Within DFT-PBE, Pb2ZrSnO6 (Pmm2, No. 25) is found to have a V/N of 14.6 Å^3/atom.
Within rev-vdW-DF2, a sheet of 1T-HfSe2 (P-3m1) (5 layers) is found to have an electron affinity (EA) of 5.34 eV.
A neutral Zr vacancy (site 2 of 2) in HfZr3O8 (I-42m) (24-atom cell, from the pure elements) was studied in LAK (remark: doubtful: it includes the strain energy of another functional's geometry), where its formation energy equals 18.50 eV.
A neutral vacancy on the tin sublattice (V_Sn) in a sheet of SnBiSbS4 (28-atom cell) was studied in DFT-PBEsol (remark: doubtful), where its electron work function equals 5.64 eV.